Calculated properties

With r²SCAN, we obtain for S on O's site next to interstitial Li in wurtzite ZnO (P63mc) (charge +1) an average Bader charge of 2 Zn atoms 2.0 Å from the defect center of 1.17 e, an average Bader charge of 2 O atoms 2.3 Å from the defect center of -1.31 e, a Q_Zn (Bader, single atom at r = 2.6 Å from the defect centre) of 1.26 e, an average Bader charge of 2 O atoms 2.7 Å from the defect center of -1.28 e, an average Bader charge of 2 Zn atoms 3.0 Å from the defect center of 1.23 e and a Q_O (Bader, single atom at r = 3.1 Å from the defect centre) of -1.32 e.